| Compound | Space group | Theory | Result |
|---|---|---|---|
| monoclinic BiInS2 | No. 11 | r²SCAN+rVV10 | Bi 6s contribution to N(EF) in states per eV per Bi atom 0.00; Bi 6p contribution to N(EF) in states per eV per Bi atom 0.033; In 5s contribution to N(EF) in states per eV per In atom 0.00; In 5p contribution to N(EF) in states per eV per In atom 0.00; S 3p contribution to N(EF) in states per eV per S atom 0.003 |
| Rh2Cu2Zn3 | R-3m | r2SCAN meta-GGA | ε′(633 nm) -4.5; imaginary dielectric function ε2(633 nm) 17 |
| cubic Pd3BBi | No. 221 | r2SCAN meta-GGA | ε2^inter(0.5 eV) 19; ε2^inter(0.75 eV) 37; ε2^inter(1 eV) 22; ε2^inter(1.25 eV) 14; ε2^inter(1.5 eV) 13; ε2^inter(2 eV) 12 |
| cubic Rb2InNpO6 | No. 225 | r2SCAN meta-GGA | mean Bader basin volume V_Bader of Rb 21.1 Å3; mean Bader basin volume V_Bader of In 11.9 Å3; mean Bader basin volume V_Bader of Np 13.0 Å3; mean Bader basin volume V_Bader of O 13.8 Å3 |